optB86b-vdW run on (11-20) InZnSc surface (P63mc), 8.9 Å slab finished: work function Φ = 4.5 eV
PBEsol run on (110) AuO surface (I41/a), 4.8 Å slab finished: work function Φ = 6.2 eV
OFR2 run on HfTi4C5 (I4/mmm), (110) surface, 8.7 Å film finished: work function Φ = 4.2 eV
r2SCAN run on Zr2CuSi4 (Cmcm), (001) surface, 3.7 Å film finished: work function Φ = 4.3 eV
rev-vdW-DF2 run on (100) GaAg8 surface (I4/mmm), 8.5 Å slab finished: work function Φ = 4.5 eV
MGGAC run on Nb3Br8, freestanding sheet (remark: doubtful) finished: work function Φ = 4.8 eV
r2SCAN run on SrCaAg2, (110) film, about 11 Å thick finished: work function Φ = 2.6 eV
r2SCAN+rVV10 run on (100) HfNiAs2 surface (P4/nmm), 7.6 Å slab finished: work function Φ = 4.7 eV
vdW-DF2 run on (001) BiSn2Au6 surface (C2/c), 3.5 Å slab (remark: doubtful) finished: work function Φ = 4.7 eV
HSE06 run on (100) AgAu8Pd2 surface (C2/m), 14.0 Å slab finished: work function Φ = 4.8 eV
r2SCAN run on (101) W4VNb5 surface (P4/mmm), 9.4 Å slab finished: work function Φ = 3.8 eV
PBEsol run on PdNb8, film with its surfaces parallel to the (001) planes, around 14 Å thick, {110} surface in the parent cubic setting, substitutional Zr on the outermost Nb sites finished: work function Φ = 4.4 eV